uncoated TiC(100) substrate, ordered monolayer of the thiol C12H26S (R-SH → RS* + ½ H2, R = dodecyl), molecular coverage 4.29 nm⁻², 2 per periodic cell by rev-vdW-DF2 (remark: not checked against measurements) → per-molecule reaction energy ΔEr (from the uncoated surface and gaseous reactant, ΔEr < 0 favorable) -1.65 eV, SAM formation energy per area vs the unfunctionalized surface and gas-phase precursor (favorable when negative) -7.1 eV/nm², work function of the surface without the monolayer 4.71 eV
4H-SiC (P63mc), As substitutional on Si adjacent to a Cl substitutional on C, C_h plus Si_h, net spin 0 μB at charge +2, 1 μB at charge +1, metastable at charge +2 by r2SCAN + one-dimensional multiphonon theory with HSE06 coupling (remark: depends on the cell's size; other routes probably dominate; such values missed their lab check badly, and real capture can be far faster) → hole capture cross-section σp at 300 K via direct multiphonon emission, defect charge q = +1 before capture 7.1e-23 cm²
cubic Y2O3, Ru interstitial, minimum-energy geometry along the jump path by DFT (r2SCAN) (remark: not checked against measurements) → relaxation volume for q = +2, EF at the VBM 6.7 Å^3, trace of the relaxation volume tensor for q = +2, EF at the CBM 15.4 Å^3
monoclinic ZrO2 (P21/c), Ge on Zr's site next to a vacancy of O, charge -1, spin 1/2, on the O site with 3 Zr at a mean 2.09 Å, about C1 symmetry, nucleus: O with 3 Zr at 2.07 to 2.16 Å, 2.93 Å from the atom with the most spin by PBEsol on HSE06 geometries → a_iso(¹⁷O) -12.8 MHz, ¹⁷O dipolar hyperfine coupling T (A∥ = a_iso + 2T) -1.94 MHz, eQV_zz/h at the ¹⁷O nucleus 0.68 MHz, integrated spin magnetization in the atom's Voronoi volume 0.024 electrons
Ti2CN (I41/amd), Au substitutional on C, chemically ordered alloy by optB86b-vdW on r2SCAN geometries (remark: not checked against measurements) → solution energy of Au relative to bulk Au and diamond 5.73 eV
the gas-phase protolysis Hf(CH3O)3F + HF → Hf(CH3O)2F2 + CH3OH by CCSD(T)//ωB97X-D3(BJ) (remark: the same calculation in ωB97M-V missed its lab check on transition metals' reaction enthalpies) → enthalpy change from reactants to products at 298 K -37.5 kJ mol⁻¹
uncovered (0001) face of cobalt, Ga atom (in C2H6Ga; bonded to 2 C, and to 3 Co of the surface) of the adsorbed product of the step GaMe3 → GaMe2* + Me*, surface coverage 1.19 nm⁻² by r2SCAN ΔSCF on r2SCAN+rVV10 geometries (remark: its lab check passed, but had no case like this; its calibration, in a metal, may not carry over; the product may have lower forms) → Ga 2p3/2 core-level binding energy relative to EF (calibrated against one experimental peak) 1116.16 eV
undercoordinated Si atom (two bonds to O, one to Si, one dangling) near the boundary between SiO2 and the (110) surface of Si0.75Ge0.25 strained to a Si substrate, 1.4 Å into the amorphous SiO2 from interface 1, total charge 0, reaction: Si-H + HCl → Si-Cl + H2 by HISS (remark: one path at one site in one model; the products have a lower arrangement; not checked against measurements) → activation energy for the reverse reaction, Ea,r 1.74 eV, reaction energy ΔEr (EFS − EIS) -0.28 eV
gaseous BiS, name: bismuth monosulfide by binary-encounter-Bethe (BEB) theory on G0W0 levels//ωB97X-D3(BJ) (remark: not checked against measurements) → electron impact energy at maximum σ_ion 50 eV
CdTe, vacant Cd site adjacent to the H interstitial, charge +1, Cs symmetry, local vibrational mode: the highest of 3 found about its light atoms, mainly a stretch of Te-H by DFT (r2SCAN) → 1D anharmonic fundamental frequency along this mode 1987 cm^-1, first overtone ν02 (anharmonic) 3882 cm^-1, anharmonic fundamental frequency with H replaced by D 1430 cm^-1, frequency ratio r = ω_H/ωD including anharmonicity 1.390, anharmonic frequency shift relative to the harmonic value -4.3 %
β-Ga2O3 (C2/m), Zn on Ga's site, on the Ga site with 4 O neighbours at a mean 1.84 Å, net spin 1 μB at charge 0 and 0 μB at charge -1, in a metastable form at charge -1 by HISS (remark: this method missed its lab check) → trap level Et − Ev (0/1−) 1.65 eV, trap depth Ec − Et (0/1−) 3.74 eV [observed: Ga2O3 (β, C2/m): defect level above the valence band = 0.79 eV (film, for Zn, deep acceptor, Zn on Ga site, Mg-Zn co-doped, optical absorption)]
H-terminated InN(0001), reaction NH2(g) + H* → NH3(g) (abstraction by a radical) at a surface In atom, three-quarters of the surface atoms H-terminated, A = 1.30 nm² per cell by rev-vdW-DF2//r2SCAN+rVV10 (remark: r2SCAN+rVV10 missed its lab check on barriers; its electronic state is in doubt; no saddle was found) → overall reaction barrier, maximum energy rise from any state to a subsequent state, including product desorption 1.32 eV